Simulation summary

Ge(111) surface with each topmost Ge atom bonded to one H atom, etch step (*Ge)GeH2(OH) → *GeH + GeH(OH)(g) (GeH(OH) leaving), simulation cell of 1.25 nm²; r2SCAN+rVV10; Ge-H distance at the transition state (a bond that the reaction forms) 2.48 Å; scissile Ge–H bond length in the transition structure 1.54 angstrom; scissile Ge–Ge bond length in the transition-state geometry 2.71 angstrom; lower limit for the imaginary reaction-coordinate frequency of the activated complex 610 cm⁻¹